With r2SCAN, we obtain for MgS2Sc (R-3m) a bulk modulus K of 90 GPa.